First-principles data

According to LDA, a neutral oxygen vacancy defect (v_O) (next to 2 Mg and 2 Mo) in majindeite (Mg2Mo3O8) (26-site supercell, all Δμ = 0 relative to the elemental phases) (remark: doubtful: it includes the strain energy of another functional's geometry) has a ΔEf of 5.93 eV. At the r2SCAN level, a neutral interstitial nitrogen atom (N_i) in La2Pt3AuSi4 (#5) (30-site supercell, all Δμ = 0 relative to the elemental phases) (remark: doubtful: it includes the strain energy of another functional's geometry) shows a ΔEf of 0.33 eV.